DFT results

| Compound | System | Theory | Magnetic moment enclosed by the atom-centred spheres of the CuI at a simulation time of 187.26 fs [Bohr magnetons] | Magnetic moment enclosed by the atom-centred spheres of the CuI at a simulation time of 229.11 fs [Bohr magnetons] | Magnetic moment enclosed by the atom-centred spheres of the CuI at a simulation time of 264.98 fs [Bohr magnetons] | Magnetic moment enclosed by the atom-centred spheres of the CuI at a simulation time of 312.81 fs [Bohr magnetons] | Magnetic moment enclosed by the atom-centred spheres of the CuI at a simulation time of 366.62 fs [Bohr magnetons] | Magnetic moment enclosed by the atom-centred spheres of the CuI at a simulation time of 438.37 fs [Bohr magnetons] |
|---|---|---|---|---|---|---|---|---|
| initially clean Cu(111) with 6.1 I atoms added per nm² | recoil ejection of CuI from the surface, CuI with its shared ligands kicked outward normal to the surface, its Cu bonded to 9 surface Cu atoms and its I atoms making 2 bonds to surface Cu, Cu 2.22 Å under the uppermost atom, 0.66 nm², 0 K, one run at 5.973 eV recoil | r2SCAN molecular dynamics | 0.00 | 0.00 | 0.00 | 0.00 | 0.00 | 0.00 |